Calculated properties

Calculations on a free-standing (010) film of 6 cation layers cut from polar orthorhombic (Pca21) HfO2 (polar axis c, with 2 NH3 taken up on each face per 26 Å² cell) with one-shot HSE06 on r2SCAN+rVV10 orbitals and geometries (remark: not checked against measurements) yield a surface formation energy (mean of both faces, relative to the crystal and free NH3 at 0 K) of 0.80 J m⁻², a formation energy relative to monoclinic P21/c bulk and gas-phase NH₃ at 0 K of 289.7 meV per cation, a ΔE_bulk of the parent phase relative to the m-phase (P21/c) of 71.9 meV per cation and an adsorption energy per NH₃ relative to the bare film (negative if favorable) of -0.935 eV.

Calculations on an unsupported orthorhombic TiO₂(100) film (α-PbO₂ type, Pbcn, 8 cation layers) (indexed on a 4.5 × 5.5 × 4.9 Å cell, bare) with r2SCAN+rVV10 (remark: not checked against measurements) yield a surface formation energy (mean of both faces) of 1.73 J m⁻² and an absolute value of the vacuum-level discontinuity across the film of 0.01 eV.

With optB88-vdW//rev-vdW-DF2, we obtain for the VAl₃ (102) surface in I4/mmm, tetragonal (axes: 3.8 × 3.8 × 8.3 Å) (remark: not checked against measurements) a surface formation energy of 2.01 J m⁻².

Calculations on a t-ZrO₂ (110) slab in vacuum (P42/nmc, 6 cation layers) (indexed on a 3.6 × 3.6 × 5.2 Å cell, with 2 HF taken up on each face per 26 Å² cell) with PBEsol on r2SCAN+rVV10 geometries (remark: not checked against measurements) yield a surface formation energy (mean of both faces, relative to the crystal and free HF at 0 K) of -0.95 J m⁻², a formation energy relative to monoclinic P21/c bulk and gas-phase HF at 0 K of -182.5 meV per cation, a ΔE_bulk of the parent phase relative to the m-phase (P21/c) of 78.7 meV per cation and an adsorption energy per HF relative to the bare film (negative if favorable) of -2.290 eV.

Calculations on a t-Hf₀.₅Zr₀.₅O₂ (001) slab in vacuum (P42/nmc, 6 cation layers) (indexed on a 3.6 × 3.6 × 5.2 Å cell, Hf and Zr in alternate planes, with 2 × (O added as a peroxide) on each face per 26 Å² cell) with LDA on r2SCAN+rVV10 geometries (remark: not checked against measurements) yield a surface formation energy (mean of both faces, relative to the crystal and free O2 at 0 K) of 1.60 J m⁻², a formation energy relative to monoclinic P21/c bulk and gas-phase O₂ at 0 K of 510.6 meV per cation, a ΔE_bulk of the parent phase relative to the m-phase (P21/c) of 84.5 meV per cation, a peroxide formation energy per added O, referenced to the clean slab and O₂ (negative = exothermic) of -0.085 eV and an absolute value of the vacuum-level discontinuity across the film of 0.00 eV.

With PBEsol on r2SCAN+rVV10 geometries, we obtain for free-standing SnO₂ in the rutile structure (P42/mnm, (101) slab, thickness = 6 cation layers) (with 1 HF taken up on each face per 27 Å² cell) (remark: not checked against measurements) a surface formation energy (mean of both faces, relative to the crystal and free HF at 0 K) of 0.37 J m⁻², a ΔE vs. bulk rutile (P42/mnm) + free HF at 0 K of 105.2 meV per cation and an adsorption energy per HF relative to the bare film (negative if favorable) of -2.010 eV.

With r2SCAN+rVV10, we obtain for the 6-cation-layer free-standing (101̄0) slab of hexagonal wurtzite AlN (P63mc) (2×1 cell, with 2 NH3 taken up on each face per 31 Å² cell) (remark: not checked against measurements) a surface formation energy (mean of both faces, relative to the crystal and free NH3 at 0 K) of 0.06 J m⁻², a total energy minus the energies of bulk wurtzite (B4, P63mc) and isolated NH₃ at 0 K of 9.6 meV per cation and an adsorption energy per NH₃ relative to the bare film (negative if favorable) of -2.485 eV.

Calculations on the NbAl₃ (110) surface in I4/mmm, tetragonal (outer planes as cut: AlNb/Al2/AlNb/Al2 at depths of 0.0/1.4/2.7/4.1 Å, axes: 3.8 × 3.8 × 8.6 Å) with RPBE//rev-vdW-DF2 (remark: not checked against measurements) yield a surface formation energy (at mid-range chemical potentials) of 2.37 J m⁻².

With rev-vdW-DF2, we obtain for the Ni₂Al₃ (0001) surface in P3̄m1, trigonal (outer planes as cut: Al/Ni/Al/Al at depths of 0.0/0.7/1.7/3.2 Å, axes: 4.0 × 4.0 × 4.9 Å) (remark: not checked against measurements) a surface formation energy (at mid-range chemical potentials) of 2.02 J m⁻², a surface formation energy (Al-poor limit) of 2.14 J m⁻² and a surface formation energy (Al-rich limit) of 1.90 J m⁻².

Calculations on a substrate-free cubic CeO₂ film (Fm-3m fluorite phase, (110) orientation, 3 cation layers) (bare) with r2SCAN on r2SCAN+rVV10 geometries (remark: not checked against measurements) yield a surface formation energy (mean of both faces) of 1.29 J m⁻², an energy relative to the bulk cubic (fluorite, Fm-3m) phase of 1120.2 meV per cation and an absolute value of the vacuum-level discontinuity across the film of 0.00 eV.

Calculations on the (10-10) surface of Pd2Si in P-62m (outer planes as cut: Pd/Si/Pd/Pd2Si at depths of 0.0/0.3/0.7/2.2 Å) with r2SCAN+rVV10//rev-vdW-DF2 (remark: not checked against measurements) yield a surface formation energy of 1.86 J m⁻².

With one-shot HSE06 on r2SCAN+rVV10 orbitals and geometries, we obtain for an unsupported (110) nanosheet of 10 cation layers taken from cubic rock-salt MgO (Fm-3m) (bare) (remark: not checked against measurements) a surface formation energy (mean of both faces) of 2.41 J m⁻² and an energy relative to the bulk rock salt (Fm-3m) phase of 372.9 meV per cation.

Calculations on the CoSi (210) surface in P2₁3, cubic (outer planes as cut: Co/Si/Si/Co at depths of 0.0/0.1/0.2/0.3 Å) with r2SCAN+rVV10//rev-vdW-DF2 (remark: not checked against measurements) yield a surface formation energy of 3.12 J m⁻².

With r2SCAN+rVV10, we obtain for an unsupported orthorhombic GeO₂(100) film (α-PbO₂ type, Pbcn, 4 cation layers) (indexed on a 4.3 × 5.3 × 4.8 Å cell, bare) (remark: not checked against measurements) a surface formation energy (mean of both faces) of 2.10 J m⁻², an energy difference ΔE relative to the bulk tetragonal rutile (P42/mnm) phase of 931.2 meV per cation, an E_rel of the parent bulk (ref. bulk rutile, P42/mnm) of 99.7 meV per cation and an absolute value of the vacuum-level discontinuity across the film of 0.00 eV.

With optB88-vdW//rev-vdW-DF2, we obtain for the ZrSi₂ (100) surface in Cmcm, orthorhombic (axes: 3.7 × 14.8 × 3.7 Å) (remark: not checked against measurements) a surface formation energy of 1.97 J m⁻².